DFT results

The (10-10) surface plane of GaRu3Ti2 (P-3m1) (d_slab = 7.4 Å) was studied in r2SCAN meta-GGA, where its calculated Eg equals 0.0 eV.
The (010) surface plane of Cu2GeSe2Te (Imm2) (d_slab = 11.9 Å) was studied in mBEEF (remark: doubtful: the gap is so narrow that the bands may be crossed or inverted), where its calculated Eg equals 0.1 eV.
RuMn5Nb6 (Immm) was studied in r2SCAN meta-GGA, where its calculated Eg equals 0.0 eV.
Within HSE06 hybrid DFT, the (110) surface plane of WFe5Si4 (P4/mmm) (d_slab = 7.7 Å) is found to have a calculated Eg of 0.0 eV.
Within HSE12s+SOC, the (11-20) surface plane of WHfSi2C4 (P3m1) (d_slab = 8.0 Å) is found to have a calculated Eg of 0.3 eV.
The (010) surface plane of CsHO (Pnma) (d_slab = 8.6 Å) was studied in HISS, where its calculated Eg equals 4.2 eV.
The (100) surface plane of Cu2AgNi (I4/mmm) (d_slab = 3.7 Å) was studied in TM, where its calculated Eg equals 0.0 eV.
The (100) surface plane of ZrS2 (zirconium disulphide) (P2_1/m) (d_slab = 9.6 Å) was studied in HISS, where its calculated Eg equals 2.3 eV. When bulk ZrS2 (1T, P-3m1) is measured, the band gap is 1.68 eV.
The (010) surface plane of TiSnAg2S4 (Pmn2_1) (d_slab = 13.1 Å) was studied in r2SCAN+D3(BJ), where its calculated Eg equals 1.3 eV.
Within sX-LDA, Sn4Ir4In2Ba (I-42m) is found to have a calculated Eg of 0.0 eV.
Within mBJ, Mg3S2Se (Cm) is found to have a calculated Eg of 4.4 eV.
Within SG4, Zn3Cu4 (C2/m) is found to have a calculated Eg of 0.0 eV.